Simulation summary

crystal & case & functional & remark & result \\
\hline
Si$_{0.5}$Ge$_{0.5}$(001)/SiO$_{2}$ interface with Si$_{0.5}$Ge$_{0.5}$ pseudomorphically strained to Si & Si dangling bond (backed by two Si and one Ge, a centre of the Pb family) near the interface, 0.9 Å into the Si0.5Ge0.5 from interface 1, total charge 0, reaction: Si-F + H2O → Si-OH + HF & r2SCAN meta-GGA & one path at one site in one model; the reactants have a lower arrangement; not checked against measurements & initial-state energy E$_{IS}$ referenced to the isolated neutral passivated dangling bond and H$_{2}$O(g) -0.04 eV \\
As• defect bonded to one each of Al, Ga and In near the Al$_{2}$O$_{3}$/In$_{0.5}$Ga$_{0.5}$As(001) (As-terminated) interface & 1.1 Å into the In0.5Ga0.5As from interface 1, the upper As-terminated (001) face of In0.5Ga0.5As against Al2O3, total charge 0, reaction: As-H + H2O → As-OH + H2 & r2SCAN meta-GGA & one path at one site in one model; an end point may not be fully relaxed; may include a change elsewhere in the stack; not checked against measurements & initial-state energy E$_{IS}$ referenced to the isolated neutral passivated dangling bond and H$_{2}$O(g) 0.04 eV \\
threefold-coordinated Ga atom with one dangling bond and three N neighbours, near the interface between SiO$_{2}$ and the polar faces of GaN & 0.7 Å into the GaN from interface 1, the Ga face, (0001), of GaN against SiO2, total charge 0, reaction: among the atoms of Ga-F + H2O, a step that breaks Ga-O, Ga-F and O-H and forms Ga-O, Ga-O and F-H & HSE06 hybrid DFT & one path at one site in one model; an end point may not be fully relaxed; may include a change elsewhere in the stack; not checked against measurements & initial-state energy E$_{IS}$ referenced to the isolated neutral passivated dangling bond and H$_{2}$O(g) -1.32 eV; product-state energy referenced to the isolated neutral passivated defect and gaseous H$_{2}$O 0.08 eV \\
a Si dangling bond (backed by three O) near the interface of SiO2 on Si0.75Ge0.25(110) strained to Si & 4.3 Å into the amorphous SiO2 from interface 2, total charge 0, reaction: Si-Cl + H2O → Si-OH + HCl & HISS & one path at one site in one model; an end point may not be fully relaxed; the path dips below its start; not checked against measurements & initial-state energy E$_{IS}$ referenced to the isolated neutral passivated dangling bond and H$_{2}$O(g) -0.01 eV \\
near-interface Ge dangling bond with two O and one Ge back-bonds at GeO$_{2}$ on Ge(001) (model 2) & 1.1 Å into the amorphous GeO2 from interface 1, total charge 0, reaction: Ge-H + H2O → Ge-OH + H2 & r2SCAN+rVV10 & one path at one site in one model; an end point may not be fully relaxed; not checked against measurements & initial-state energy E$_{IS}$ referenced to the isolated neutral passivated dangling bond and H$_{2}$O(g) -0.40 eV; energy of the activated complex (ref. charge-neutral passivated site alone and free H$_{2}$O) 1.20 eV; product-state energy referenced to the isolated neutral passivated defect and gaseous H$_{2}$O -0.07 eV \\
three-coordinated Si defect (2 × Si, 1 × O neighbors) near the interface of Si(001) with HfO$_{2}$ & 0.6 Å into the Si from interface 2, the lower (001) face of Si against HfO2, total charge 0, reaction: among the atoms of Si-F + H2O, a step that breaks Si-F, Hf-O, O-Hf, Hf-O and O-H and forms Si-O, O-Hf, O-H, Hf-F and Hf-O & r2SCAN+rVV10 & one path at one site in one model; an end point may not be fully relaxed; not checked against measurements & initial-state energy E$_{IS}$ referenced to the isolated neutral passivated dangling bond and H$_{2}$O(g) -1.30 eV \\